Simulation summary

bare Cu(111) surface, reaction HfCp(NMe2)3 → Hf(C5H5)(NMe2)2* + NMe2* (HfCp(NMe2)3 = (cyclopentadienyl)tris(dimethylamido)hafnium) at a full inhibitor layer of octylphosphonic acid (bound by OctPO3H2 → PC8H18O3* + ½ H2; 5.4 per nm²), A = 1.48 nm², P = 10 Pa / transition-state theory on rev-vdW-DF2//r2SCAN+rVV10 (remark: not checked against measurements; a structure isn't fully relaxed; a surface atom is drawn up, over an unknown barrier; from a constrained structure, not a true saddle; its electronic state is in doubt; with estimated vibrations) / Arrhenius activation energy of the reaction from the adsorbed state (250 °C): 3.94 eV / log10 of the rate constant of the reaction from the adsorbed state in s⁻¹ (250 °C): -28.2 / log10 of the reaction probability per collision (250 °C): -43.5
a-HfO2 (6.7 OH/nm²), reaction O-H* + ZrCl4 → O-ZrCl3* + HCl at a full inhibitor layer of butanethiol (bound by BuSH + OH* → C4H9S* + H2O; 3.3 per nm²), A = 1.19 nm², P = 10 Pa / transition-state theory on ωB97M-V//r2SCAN+rVV10 (remark: not checked against measurements; from a constrained structure, not a true saddle; one patch of a glass that a learned potential made; with estimated vibrations) / Arrhenius activation energy of the reaction from the adsorbed state (250 °C): 0.90 eV / log10 of the rate constant of the reaction from the adsorbed state in s⁻¹ (250 °C): 4.4 / log10 of the reaction probability per collision (250 °C): 0.0
a-Si3N4 slab terminated by NH2 (4.3 nm⁻²) and NH (4.3 nm⁻²), reaction N-H* + Hf(NMe2)4 → N-Hf(NMe2)3* + HNMe2 (Hf(NMe2)4 = tetrakis(dimethylamido)hafnium) at a full inhibitor layer of phenol (bound by phenol → C6H5O* + H*; 1.7 per nm²), less one molecule per cell,, A = 1.16 nm², P = 10 Pa / transition-state theory on ωB97M-V//r2SCAN+rVV10 (remark: not checked against measurements; its edge-sharing tetrahedra may be unusually reactive; one patch of a glass that a learned potential made; the slab has a lower form; with estimated vibrations) / Arrhenius activation energy of the reaction from the adsorbed state (250 °C): 0.39 eV / log10 of the rate constant of the reaction from the adsorbed state in s⁻¹ (250 °C): 9.3 / log10 of the reverse rate constant in s⁻¹ (250 °C): 7.4 / log10 of the reaction probability per collision (250 °C): -2.0
bare W(110) surface, reaction Mo(cht)(CO)3 → C10H7MoO3* + H* (by C-H scission; Mo(cht)(CO)3 = tricarbonyl(cycloheptatriene)molybdenum) at a full inhibitor layer of aniline (bound by aniline → C6H6N* + ½ H2; 2.7 per nm²), less one molecule per cell,, A = 1.48 nm², P = 10 Pa / transition-state theory on rev-vdW-DF2//r2SCAN+rVV10 (remark: not checked against measurements; with estimated vibrations) / Arrhenius activation energy of the reaction from the adsorbed state (250 °C): 0.45 eV / log10 of the rate constant of the reaction from the adsorbed state in s⁻¹ (250 °C): 8.7 / log10 of the reverse rate constant in s⁻¹ (250 °C): 3.8 / log10 of the reaction probability per collision (250 °C): -0.3
pristine TiN(100), reaction Ru(cymene)(chd) → Ru(cymene)* + chd* (Ru(cymene)(chd) = (1,3-cyclohexadiene)(p-cymene)ruthenium) at a full inhibitor layer of bis(dimethylamino)dimethylsilane (bound by SiMe2(NMe2)2 → SiC4H12N* + C2H6N*; 1.1 per nm²), A = 1.78 nm², P = 10 Pa / transition-state theory on rev-vdW-DF2//r2SCAN+rVV10 (remark: not checked against measurements; an unconfirmed saddle; other bonds change too; with estimated vibrations) / Arrhenius activation energy of the reaction from the adsorbed state (250 °C): 2.33 eV / log10 of the rate constant of the reaction from the adsorbed state in s⁻¹ (250 °C): -9.8 / log10 of the forward rate per site in s⁻¹, ignoring the reverse reaction (250 °C): -19.0
bare Ru(0001) surface, reaction [C8H17S]* + Ru(EtCp)2 → EtCp* + [C8H17S]Ru(EtCp) (Ru(EtCp)2 = bis(ethylcyclopentadienyl)ruthenium) at a full inhibitor layer of 1-octanethiol (bound by OctSH → C8H17S* + ½ H2; 5.7 per nm²), A = 1.57 nm², P = 10 Pa / transition-state theory on rev-vdW-DF2//r2SCAN+rVV10 (remark: not checked against measurements; an inhibitor lifts off the surface, over an unknown barrier; from a constrained structure, not a true saddle; with estimated vibrations) / Arrhenius activation energy of the reaction from the adsorbed state (250 °C): 8.03 eV / log10 of the rate constant of the reaction from the adsorbed state in s⁻¹ (250 °C): -64.5 / log10 of the reaction probability per collision (250 °C): -80.3
W native oxide, modeled as a-WO3 with 4.1 OH/nm², reaction C6H11O* + H2 → C6H12O + H* at a full inhibitor layer of 3-hexyne (bound by hexyne + H* → C6H11*; 2.7 per nm²), A = 1.46 nm², P = 10 Pa / transition-state theory on optB88-vdW//r2SCAN+rVV10 (remark: r2SCAN+rVV10 missed its lab check on layers' densities and losses; one patch of a glass that a learned potential made) / Arrhenius activation energy of the reaction from the adsorbed state (250 °C): 2.35 eV / log10 of the rate constant of the reaction from the adsorbed state in s⁻¹ (250 °C): -11.5 / log10 of the reverse rate constant in s⁻¹ (250 °C): 1.6 / log10 of the rate constant of desorption of the gaseous product in s⁻¹ (250 °C): 12.0 / log10 of the reaction probability per collision (250 °C): -25.0
bare Mo(110) surface, reaction [C4H9S]* + Si(NCO)4 → NCO* + [C4H9S]Si(NCO)3 at a full inhibitor layer of butanethiol (bound by BuSH → C4H9S* + ½ H2; 5.9 per nm²), A = 1.54 nm², P = 10 Pa / transition-state theory on rev-vdW-DF2//r2SCAN+rVV10 (remark: not checked against measurements; from a constrained structure, not a true saddle; its electronic state is in doubt; the top may be a constrained point on the way into the layer; with estimated vibrations) / Arrhenius activation energy of the reaction from the adsorbed state (250 °C): 2.50 eV / log10 of the rate constant of the reaction from the adsorbed state in s⁻¹ (250 °C): -16.5
amorphous MoO3 with 4.1 OH per nm² (a model of molybdenum's native oxide), reaction MoCl5 → MoCl4* + Cl* at a full inhibitor layer of acetic acid (bound by AcOH + OH* → C2H3O2* + H2O; 4.1 per nm²), 1.46 nm² cell, gas at 10 Pa / transition-state theory on rev-vdW-DF2//r2SCAN+rVV10 (remark: not checked against measurements; a structure isn't fully relaxed; from a constrained structure, not a true saddle; may be too low, as electrons probably enter the slab's coarsely sampled conduction band; one patch of a glass that a learned potential made; the reference layer relaxed to a lower form; the top may be a constrained point on the way into the layer; with estimated vibrations) / Arrhenius activation energy of the reaction from the adsorbed state (400 °C): 0.50 eV / log10 of the rate constant of the reaction from the adsorbed state in s⁻¹ (400 °C): 9.5 / log10 of the forward rate per site in s⁻¹, ignoring the reverse reaction (400 °C): 2.4
amorphous Al2O3 with 7.2 OH per nm², reaction [C7H5O2]* + MoCl5 → Cl* + [C7H5O2]MoCl4* at a full inhibitor layer of benzoic acid (bound by PhCOOH + OH* → C7H5O2* + H2O; 4.5 per nm²), 1.11 nm² cell, gas at 10 Pa / transition-state theory on HSE06-D3(BJ)//r2SCAN+rVV10 (remark: not checked against measurements; from a constrained structure, not a true saddle; its electronic state is in doubt; one patch of a glass that a learned potential made; the slab has a lower form; with estimated vibrations) / Arrhenius activation energy of the reaction from the adsorbed state (400 °C): 3.95 eV / log10 of the rate constant of the reaction from the adsorbed state in s⁻¹ (400 °C): -19.3
amorphous SiO2 with 4.1 OH per nm², reaction O-H* + TiI4 → O-TiI3* + HI at a full inhibitor layer of (dimethylamino)trimethylsilane (bound by SiMe3(NMe2) + H* → SiC3H9* + C2H7N; 2.8 per nm²), 1.45 nm² cell, gas at 10 Pa / transition-state theory on HSE06-D3(BJ)//r2SCAN+rVV10 (remark: not checked against measurements; one patch of a glass that a learned potential made; the slab has a lower form; with estimated vibrations) / Arrhenius activation energy of the reaction from the adsorbed state (400 °C): 2.21 eV / log10 of the rate constant of the reaction from the adsorbed state in s⁻¹ (400 °C): -4.9 / log10 of the reverse rate constant in s⁻¹ (400 °C): 7.0 / log10 of the reaction probability per collision (400 °C): -18.1
Co native oxide surface model: wurtzite CoO(0001), 5.7 OH/nm², all bridging, reaction O-H* + MoO2Cl2 → O-MoO2Cl* + HCl at a full inhibitor layer of acetylacetone (enol) (bound by Hacac + OH* → C5H7O2* + H2O; 2.8 per nm²), A = 1.40 nm², P = 10 Pa / transition-state theory on r2SCAN+rVV10 (remark: not checked against measurements; from a constrained structure, not a true saddle; the top may be a constrained point on the way into the layer; the true top may be higher; with estimated vibrations) / Arrhenius activation energy of the reaction from the adsorbed state (400 °C): 1.74 eV / log10 of the rate constant of the reaction from the adsorbed state in s⁻¹ (400 °C): -0.6 / log10 of the reaction probability per collision (400 °C): -0.2